First-principles data

* elementary step MoO2Br* + * → MoO2* + Br* on Mo(111): optB88-vdW//rev-vdW-DF2 (remark: this method puts whole depositions too far uphill) reaction energy with each species adsorbed separately -0.21 eV
* elementary step CH3CHC(O)CHCHCHC* + * → CH3CHC(O)CCHCHC* + H* on Ir(111): RPBE//rev-vdW-DF2 (remark: not checked against measurements) reaction energy with each species adsorbed separately 0.12 eV
* CO2* → CO* + O* on Ru(0001) precovered with 5.9 O/nm², slab area 1.02 × 10⁻¹⁴ cm² per cell: RPBE//rev-vdW-DF2 (remark: not checked against measurements) reaction energy with each species adsorbed separately -0.38 eV
* bare Si(100), with buckled dimers (p(2×2)), reaction AlMe3 → AlMe2* + Me* (dissociative adsorption), 1.18 nm² cell: rev-vdW-DF2//r2SCAN+rVV10 (remark: not checked against measurements) product energy relative to the isolated reactants -2.53 eV, reaction energy (from the separated reactants to the product, at the best site found) -2.64 eV
* elementary step Mo(OH)* → Mo* + OH* on the Si-terminated Mo5Si3(110) slab: RPBE//rev-vdW-DF2 (remark: this method puts whole depositions too far uphill) reaction energy with each species adsorbed separately 0.85 eV
* a-Al2O3 (7.2 OH/nm²), reaction Hf(OiPr)4 → Hf(OiPr)3* + OiPr* (Hf(OiPr)4 = tetraisopropoxohafnium), 2.22 nm² of surface per supercell: ωB97M-V//r2SCAN+rVV10 (remark: not checked against measurements; one patch of a glass that a learned potential made; other bonds change too; the slab has a lower form) ΔE_rxn (separated reactants → adsorbed products) -3.20 eV
* amorphous Si3N4 with 4.3 NH2 and 4.3 NH per nm², reaction NH2* + OctSH → C8H17S* + NH3 (OctSH = 1-octanethiol), 2.33 nm² cell: r2SCAN+rVV10 (remark: not checked against measurements; its edge-sharing tetrahedra may be unusually reactive; one patch of a glass that a learned potential made; the slab has a lower form) ΔE_rxn (separated reactants → adsorbed products) -0.95 eV, overall reaction energy, separated reactants to separated products -0.42 eV, product desorption energy 0.53 eV
* bare TiN(100) surface, reaction RuO4 → RuO3* + O* at a full inhibitor layer of 1,3-dimethylimidazol-2-ylidene (bound by IMe → C5H7N2* + ½ H2; 3.4 per nm²), less one molecule per cell,, 1.78 nm² of surface per supercell: rev-vdW-DF2//r2SCAN+rVV10 (remark: not checked against measurements; its electronic state is in doubt; other bonds change too) ΔE_rxn (separated reactants → adsorbed products) -7.46 eV
* step with initial state cyclo[CCH(O)CHCCHCH]* and final state CHCCHCHCCHO* on W (110): rev-vdW-DF2 (remark: not checked against measurements) reaction energy with each species adsorbed separately -1.70 eV
* the reaction C2H2* → CHC* + H* on Si-terminated C49-TiSi2(021) (axes a < c < b): RPBE//rev-vdW-DF2 (remark: not checked against measurements) reaction energy with each species adsorbed separately 0.25 eV
* surface decomposition of CoH(PF3)3* to Co(PF3)3* + H* on the Si termination of CoSi2(111): RPBE//rev-vdW-DF2 (remark: this method puts whole depositions too far uphill) reaction energy with each species adsorbed separately -0.19 eV
* the reaction RuHF4* → RuF4* + H* on Al-terminated RuAl(100): optB88-vdW//rev-vdW-DF2 (remark: this method puts whole depositions too far uphill) reaction energy with each species adsorbed separately -0.28 eV